{"formula": "Ge(100)-(2×1), with one Br on each dimer atom", "case": "etch step (*Ge)GeBr3 + HCl(g) → *GeH + GeBr3Cl(g) (HCl breaking the last Ge-Ge back bond; once the site has reacted with 2 Br2), 1.28 nm² cell", "xc": "r2SCAN+rVV10", "remark": "includes the strain of a crowded layer; its k-points omit Γ, so the gap may be too wide", "energy of the highest occupied state of the initial slab, referenced to vacuum [eV]": -6.27, "energy of the lowest unoccupied state of the initial slab, referenced to vacuum [eV]": -5.18}
{"formula": "O₂ dissociation (O₂* → 2 O*) on Ir(211) with 1.8 preadsorbed CH₂CHCH₂ per nm²", "case": "slab area 1.09 × 10⁻¹⁴ cm² per cell", "xc": "r2SCAN+rVV10//rev-vdW-DF2", "remark": "the same calculation in rev-vdW-DF2 missed its lab check on clean surfaces' barriers; no saddle was found on the path", "energy of the highest point on the proposed path relative to the adsorbed reactant [eV]": 0.00, "energy at the proposed path's maximum minus that of the non-interacting adsorbed products [eV]": 2.58}
{"formula": "bimolecular oxidative-addition reaction between Ru(CO)₃(g) and HF(g) producing RuHF(CO)₃(g)", "xc": "ωB97X-D3(BJ)", "fluorine–hydrogen distance across the broken bond in the product [Å]": 2.88, "MBO of the broken F–H bond in the product": 0.00, "newly formed Ru–F bond distance in the product [Å]": 1.95, "MBO of the newly formed Ru–F bond in the product": 0.65, "newly formed Ru–H bond distance in the product [Å]": 1.54, "MBO of the newly formed Ru–H bond in the product": 0.93}
{"formula": "bare, unpassivated (-111) surface of the monoclinic polymorph of ZrO₂", "case": "surface Zr atom (bonded to 6 O, and to Cl of the adsorbate; 1.3 Å below the adsorbate-free surface's top heavy atom; one of 2 alike) beside intact adsorbed MoOCl4, coverage = 0.75/nm2", "xc": "PBEsol ΔSCF on r2SCAN+rVV10 geometries", "remark": "its lab check passed, but had no case like this; partly dissociated, with a bond stretched by over 18%; less sure for a transition metal in a compound", "Zr 3d5/2 CLS relative to the substrate component [eV]": -0.01}
{"formula": "amorphous GeSe", "case": "reaction Ge-Se + H2 → Ge-H + H-Se of one molecule with one Ge-Se bond, at one 2.53 Å bond picked for a low transition state, with the attacked Ge bonded to 2 Se and 1 Ge, and the leaving Se to 2 Ge at an angle of 99° to the bond, in the product", "xc": "r2SCAN+rVV10", "remark": "a learned potential made the glass", "separation between the Ge under attack and the departing Se [Å]": 3.35, "d(Ge–H) between the attacked atom and the attacking atom from the molecule [Å]": 1.63, "attacking hydrogen–transferred hydrogen separation [Å]": 2.28, "distance between the leaving Se and the transferred H [Å]": 1.48}
{"formula": "GaN", "case": "(Zn_Ga + Li_Ga) complex, net magnetization 1 μB (q = 0), 2 μB (q = -1), metastable geometry for q = 0", "xc": "r²SCAN", "remark": "may be a broken-symmetry spin state", "offset ΔQ of the potential energy curve minima for charge states 0 and -1 [amu^½ Å]": 0.81, "largest shift in atomic position between the relaxed 0 and -1 charge states [Å]": 0.07}
{"formula": "perovskite SrZrO3 with 2 Na for Sr and 1 O vacancy in 8 formula units", "case": "lowest arrangement found, stress-free, space group Pm, pseudocubic axes a ≤ b ≤ c, single domain at 0 K and fixed strain", "xc": "GGA-PBEsol", "remark": "the same calculation in r2SCAN+rVV10 missed its lab check; the cell is polar, so this may be a frozen ferroelectric's response", "lowest principal static k-value": 29.7, "middle eigenvalue of the static dielectric tensor": 37.7, "highest principal value of the static permittivity tensor": 38.3}
{"formula": "alpha-Al₂O₃", "case": "(Ga_Al + Ca_Al) complex, charge 0, spin 1/2, about C1 symmetry, nucleus: Al with 6 O at 1.85 to 1.97 Å, 1.87 Å from the atom with the most spin", "xc": "PBEsol on HSE06 geometries", "²⁷Al nuclear quadrupole coupling constant (NQCC) [MHz]": -1.90, "net unpaired spin inside the atomic Voronoi polyhedron [electrons]": -0.003}
{"formula": "thermal ALD of HfSi on Si-terminated HfSi(210) (axes b < c < a) from HfCpCl3, then SiH3N(CH3)2", "case": "doses: 10 Pa for 2 s then 100 Pa for 10 s, with 5 s purges", "xc": "a mean-field microkinetic model on optB88-vdW//rev-vdW-DF2 (worse than guessing on published processes)", "remark": "this model missed its lab check; the model has no sink for the precursor's carbon, so any that stays limits growth; no growth of HfSi, with solid SiC favoured; that may be false, as this functional puts deposition too far uphill", "net growth per cycle (GPC) of Hf at 100 °C [atoms/nm²]": 0.00, "net growth per cycle (GPC) of Si at 100 °C [atoms/nm²]": 0.00, "net growth per cycle (GPC) of Hf at 200 °C [atoms/nm²]": 0.00, "net growth per cycle (GPC) of Si at 200 °C [atoms/nm²]": 0.00, "net growth per cycle (GPC) of Hf at 300 °C [atoms/nm²]": 0.00, "net growth per cycle (GPC) of Si at 300 °C [atoms/nm²]": 0.00}
{"formula": "polar Pca2_1 Hf₀.₅Zr₀.₅O₂(001) slab between two RuAl(110) electrodes held at the same potential", "case": "8 cation planes thick, ordered alloy, CsCl-type RuAl strained to fit the film, abrupt single-domain model, polarization counted from cubic fluorite, with 1/2 F added for each outermost cation at its top interface, at the top electrode", "xc": "PBEsol with a finer k-mesh on r2SCAN+rVV10 geometries", "remark": "the same calculation in r2SCAN+rVV10 missed its lab check; includes any change in the interface's bonding", "change in electron barrier height on polarisation reversal (pointing away from the electrode minus towards it) [eV]": -0.55}
{"formula": "cubic C", "sg": "Fd-3m", "case": "Cuᵢ defect, neutral charge state, 1 unpaired electron, defect concentration 1 × 10²⁰ cm⁻³", "xc": "PBEsol (partly with r2SCAN force constants) + T-matrix and Boltzmann transport", "remark": "the same calculation in r2SCAN missed its lab check; leaves out scattering by the defect's spin or reorientation; rough, as its electronic state depends on the k-points; the force constants are rough", "mean phonon-defect scattering rate τ⁻¹ at 4 THz from the force-constant perturbation VK alone [ns⁻¹]": 2.0, "mean phonon-defect scattering rate τ⁻¹ at 6 THz from the force-constant perturbation VK alone [ns⁻¹]": 16, "mean phonon-defect scattering rate τ⁻¹ at 8 THz from the force-constant perturbation VK alone [ns⁻¹]": 100, "mean phonon-defect scattering rate τ⁻¹ at 12 THz from the force-constant perturbation VK alone [ns⁻¹]": 190, "mean phonon-defect scattering rate τ⁻¹ at 16 THz from the force-constant perturbation VK alone [ns⁻¹]": 190, "mean phonon-defect scattering rate τ⁻¹ at 24 THz from the force-constant perturbation VK alone [ns⁻¹]": 170}
{"formula": "α-cristobalite SiO₂(101) at a surface fluorine density of 4.9 nm⁻²", "case": "ligand transfer F* + SiHCl(CH3)2 → H* + SiFCl(CH3)2, which hands H to a top Si atom (originally bonded to 3 O and 1 F), periodic surface cell, 1.63 nm² in area", "xc": "ωB97M-V//r2SCAN+rVV10", "remark": "not checked against measurements", "ΔE_ads before reaction (negative if bound) [eV]": -0.41, "energy of the separated products relative to the separated reactants [eV]": -0.03, "energy of the adsorbed products relative to the separated reactants, before desorption [eV]": -0.47, "desorption energy (E_des) of the gas-phase product [eV]": 0.44}
{"formula": "tetragonal TiAl₃", "sg": "I4/mmm", "case": "Nb_Al defect, lowest of the nonequivalent sites, elemental-reference or zero-vacancy-energy bounds for the rich limits, equilibrium with other compounds disregarded", "xc": "PBEsol on r2SCAN geometries", "remark": "not checked against measurements", "Nb impurity formation energy in the Ti-rich limit, referenced to bulk Nb [eV]": 0.08, "Nb impurity formation energy in the Al-rich limit, referenced to bulk Nb [eV]": 0.62}
{"formula": "trigonal V₂N", "sg": "P-31m", "case": "Feᵢ defect", "xc": "r²SCAN", "remark": "not checked against measurements", "solution energy of Fe relative to bulk Fe [eV]": 3.93}
{"formula": "bixbyite In₂O₃", "case": "(Ti_In + C_O) complex, charge +2, spin 1/2, on the In site with 6 O at a mean 2.19 Å, about C1 symmetry, nucleus: Ti with 5 O at 1.97 to 2.07 Å and 1 C at 1.99 Å, part of the defect, 1.99 Å from the atom with the most spin", "xc": "r2SCAN on HSE06 geometries", "remark": "not checked against measurements", "⁴⁷Ti quadrupolar coupling constant [MHz]": -35.9}
{"formula": "reaction ZrCp2Cl2* + AlI2* → ZrCp2Cl* + AlClI2* on Al-terminated D023-ZrAl3(110)", "xc": "harmonic transition-state theory on r2SCAN+rVV10//rev-vdW-DF2", "remark": "the same calculation in rev-vdW-DF2 missed its lab check on barriers", "log10 of the reverse rate coefficient in s⁻¹ per surface site at 300 °C, for unit coverages of the reacting species": 9.3}
{"formula": "reaction Cu(acac)2* → Cu(CH3C(O)CHC(CH2)O)(acac)* + H* on Al/Cu-terminated η2-CuAl(001) (axes b < c < a)", "case": "acac: acetylacetonate", "xc": "harmonic transition-state theory on optB88-vdW//rev-vdW-DF2", "remark": "the same calculation in rev-vdW-DF2 missed its lab check on barriers; it probably has a faster way to split", "log10 of the rate constant of the forward reaction in s⁻¹ at 200 °C": 5.9, "log10 of the rate constant of the forward reaction in s⁻¹ at 300 °C": 6.8, "log10 of the rate constant of the forward reaction in s⁻¹ at 400 °C": 7.5, "log10 of the reverse rate coefficient in s⁻¹ per surface site at 300 °C, for unit coverages of the reacting species": 0.2, "log10 of the reactive uptake coefficient per gas-surface collision at T = 300 °C": 0.0}
{"formula": "cubic AlP", "sg": "F-43m", "case": "tensile axis ∥ [111], all other σij = 0", "xc": "RPBE", "true stress at 1% tensile strain [GPa]": 1.43, "true stress at 2.5% tensile strain [GPa]": 3.54, "true stress at 5% tensile strain [GPa]": 6.87, "true stress at 7.5% tensile strain [GPa]": 9.86, "true stress at 10% tensile strain [GPa]": 12.4, "true stress at 12.5% tensile strain [GPa]": 14.2}
{"formula": "amorphous In-Ga-Zn oxide (In:Ga:Zn = 1:3:6)", "case": "O atom (bonded to 2 Ga and 2 Zn; 3.15 Å from the defect) at an O vacancy with one H 2.9 Å away (charge -1; as H on metal; the missing O was bonded to 1 Ga and 2 Zn; the metals nearest to the vacant site are Ga at 1.5 Å, Zn at 1.7 Å, Zn at 1.8 Å, Zn at 2.7 Å and Ga at 3.3 Å)", "xc": "HSE06 on r2SCAN geometries", "remark": "such values missed their lab check; a learned potential made the glass; metals trap two of the electrons, and in HSE06 such forms are almost never as stable as charge +1", "¹⁷O quadrupole coupling C_Q (eQV_zz/h) [MHz]": 2.99}
{"formula": "amorphous form of Ga₂O₃", "case": "O atom (bonded to 3 Ga at 1.84 to 1.94 Å) (the 2nd highest in coupling of 3 such), pristine structure from quench run 7", "xc": "LAK on r2SCAN geometries", "remark": "such values missed their lab check; a learned potential made the glass", "¹⁷O quadrupole coupling C_Q (eQV_zz/h) [MHz]": 5.87}
{"formula": "Ta substituting for Al at the Σ11 (113)[1-10] symmetric tilt grain boundary in L12 Al3Sc", "case": "one solute atom per 1.11 nm²", "xc": "RPBE", "remark": "not checked against measurements", "change in ideal work of separation per segregant atom, Rice-Wang thermodynamic model, segregant remaining at its as-fractured site (negative if embrittling) [eV]": 2.07}
{"formula": "monoclinic HfO2", "sg": "P21/c", "case": "S on O's site next to Ti on Hf's site, charge -2, spin 1, on the O site with 3 Hf at a mean 2.08 Å, about C1 symmetry, nucleus: Hf with 6 O at 2.05 to 2.32 Å and 1 S at 2.36 Å, 4.42 Å from the atom with the most spin", "xc": "HSE", "remark": "hardly checked against measurements for such a metal; the isotropic part lacks core polarization", "smallest-magnitude principal value of the ¹⁷⁷Hf hyperfine tensor [MHz]": 5.39, "¹⁷⁷Hf A-tensor eigenvalue of intermediate magnitude [MHz]": 5.90, "principal component of A(¹⁷⁷Hf) with the largest absolute value [MHz]": 6.44}
{"formula": "gas-phase protonolysis Nb(N(CH₃)₂)5 + CH₃OH → Nb(N(CH₃)₂)4(CH₃O) + HN(CH₃)₂", "xc": "ωB97X-D3(BJ)", "entropy of activation at 298 K with respect to the free reactants (singlet channel, 1 bar standard state) [J/(mol K)]": -194.4, "ΔE_ZPE (singlet TS minus separated reactants) [kJ/mol]": 2.4}
{"formula": "amorphous indium gallium oxide with an atomic In:Ga ratio of 1:2", "case": "In atom (bonded to 6 O; 3.36 Å from the defect) at interstitial H (charge -1; as H on metal; nearest metals In at 1.8 Å, Ga at 1.9 Å, Ga at 2.6 Å, In at 2.7 Å and Ga at 3.2 Å)", "xc": "r²SCAN", "remark": "not checked against measurements; a learned potential made the glass; usually not the lowest form at this charge; without the cell's charged background, about 0.2 eV higher per unit of positive charge; with the core hole its sign may differ", "initial-state In 1s core-level binding energy shift relative to the In average in the defect-free film [eV]": 0.20, "change in the atom's initial-state In 1s binding energy on introducing the defect [eV]": 0.02}
{"formula": "Si–O bond cleavage by H2O in the gallium silicate cluster SiF₃-OGa(OH)₂(H₂O) in aqueous solution", "case": "+3 explicit H2O, pure H2O, associative", "xc": "r2SCAN-D4/SMD//B3LYP-D4", "remark": "this method missed its lab check; the change with temperature is unreliable; the metal has fewer neighbors than in many solids, so may react far more easily than its film; the metal may hold too few waters; forms with a further bridge, which can be much lower, were left out", "log10(k_Eyring/s⁻¹) per bond at 80 °C in pure water": 7.2, "log10(k_Eyring/s⁻¹) per bond at 160 °C in pure water": 8.2}
{"formula": "Cl-covered ZrN(100) at a coverage of 7.2 Cl atoms/nm², starting from the clean surface", "case": "periodic surface cell, 0.84 nm² in area", "xc": "RPBE//r2SCAN+rVV10", "E_vac − EF [eV]": 5.64, "modification-induced work function change, ΔΦ [eV]": 3.52}
{"formula": "amorphous indium zinc oxide with an atomic In:Zn ratio of 2:1", "case": "O atom (neighbours Zn at 1.97 Å (which has 4 O), Zn at 2.08 Å (4 O), In at 2.12 Å (5 O), In at 2.23 Å (6 O)), no defects, quench #6, broadening = 1 eV, energy calibrated to expt. ZnO peak", "xc": "r2SCAN with a full core hole", "remark": "such values missed their lab check; a learned potential made the glass", "X-ray absorption onset E_onset at the O K edge (0.25 Mb criterion) [eV]": 531.69, "center of gravity of the O K-edge absorption from 528 to 548 eV [eV]": 538.50, "X-ray absorption peak energy Ep (O K edge, 1st of 3 peaks) [eV]": 534.0, "O K-edge XAS peak position (peak 2 of 3) [eV]": 536.5, "photon energy at the 3rd of 3 O K-edge absorption maxima [eV]": 546.2}
{"formula": "indium at the (10-13)[1-210] symmetric tilt grain boundary in hcp ruthenium", "case": "replacing the least crowded ruthenium atom, one solute atom for every 0.67 nm²", "xc": "r²SCAN", "remark": "this method missed its lab check", "E_seg vs. substitutional solute in bulk Ru (E_seg < 0: segregation favored) [eV]": -0.90}
{"formula": "β-Si₃N₄(0001) with NH₂ and NH coverages of 6.0 and 6.0 nm⁻²", "case": "etch step (*N)2(*NH)Hf(NH2) + HF(g) + H2O(g) → (*N)2(*NH)HfF + H2O(g) + NH3(g) (HF replacing NH2, with H2O as the proton's relay; Hf in place of the reacting Si atom; the site also has a dative bond to *NH), simulation box with 1.50 nm² in-plane area", "xc": "HSE06-D3(BJ)//r2SCAN+rVV10 with a ωB97M-V cluster correction", "remark": "not checked against measurements; a proton is already shared or passed in the adsorbed state", "co-adsorption energy of the two reactant molecules (negative if bound) [eV]": -1.58}
{"formula": "uncovered (100) face of copper", "case": "C atom (bonded to O and 2 C, and to Cu of the surface; C-O 1.44 Å, C-C 1.47 to 1.51 Å, C-surface Cu 2.00 Å) of intact adsorbed hexafluoroacetylacetone (enol), coverage = 0.99/nm2", "xc": "PBEsol ΔSCF on r2SCAN+rVV10 geometries", "remark": "not checked against measurements", "core-level C 1s binding-energy shift (relative to C bonded to O and 2 C in gaseous Hhfac, 1.31, 1.36 and 1.52 Å from its heavy neighbours, after adding the adsorbate-free surface's work function) [eV]": -4.04}
{"formula": "amorphous In-Ga-Zn oxide (In:Ga:Zn = 1:3:2)", "case": "O atom (bonded to 1 Ga and 2 Zn; to 1 In, 1 Ga and 2 Zn without the defect; 1.90 Å from the defect) at an O vacancy with one H 3.9 Å away (charge -1; as H on metal; the missing O was bonded to 2 Ga and 1 Zn; the metals nearest to the vacant site are Zn at 1.2 Å, Ga at 1.8 Å, Ga at 2.2 Å, Zn at 3.1 Å and Zn at 3.6 Å)", "xc": "HSE06 on r2SCAN geometries", "remark": "such values missed their lab check; a learned potential made the glass; metals trap two of the electrons, and in HSE06 such forms are almost never as stable as charge +1; includes a lasting rearrangement of the glass", "¹⁷O quadrupole coupling C_Q (eQV_zz/h) [MHz]": 4.80}
{"formula": "amorphous indium zinc oxide with an atomic In:Zn ratio of 5:1", "case": "O atom (bonded to 4 In; 3.11 Å from the defect) at interstitial H (charge +1; as a hydroxyl; nearest metals In at 2.6 Å, In at 2.6 Å, In at 2.6 Å, In at 2.8 Å and Zn at 2.8 Å)", "xc": "r²SCAN", "remark": "not checked against measurements; a learned potential made the glass; includes a lasting rearrangement of the glass; without the cell's charged background, about 0.2 eV higher per unit of positive charge; with the core hole its sign may differ", "initial-state O 1s core-level binding energy shift relative to the O average in the defect-free film [eV]": -0.29, "change in the atom's initial-state O 1s binding energy on introducing the defect [eV]": -0.04}